Simulation summary

Ni(CH2CHCH2)2* on CH2CHCH2-precovered Ni-terminated δ-Ni2Si(100) (cell axes ordered b < a < c, 2.9 CH2CHCH2 per nm²), periodic surface cell of 1.05 square nanometres; rev-vdW-DF2; smallest bond length between Ni of the adsorbate and Si of the surface 2.24 Å; shortest nickel-nickel bond from adsorbate to surface 2.68 Å; smallest bond length between C of the adsorbate and Ni of the surface 2.02 Å; longest nickel-carbon bond length in the adsorbate 2.04 Å; longest intra-adsorbate C-C bond length 1.47 Å